When the Cl interstitial in CoSi (P2<sub>1</sub>3) (P_Cl<sub>2</sub> = 1 bar, solid solution only, compounds not considered) is calculated with PBEsol on rescaled r²SCAN geometries (remark: not checked against measurements; the small cell strains the interstitial, raising its energy), the base-10 logarithm of the solid solubility of chlorine at 100 °C in atoms per matrix atom is -116.8, the base-10 logarithm of the solid solubility of chlorine at 400 °C in atoms per matrix atom is -67.0 and the base-10 logarithm of the solid solubility of chlorine at 800 °C in atoms per matrix atom is -43.8.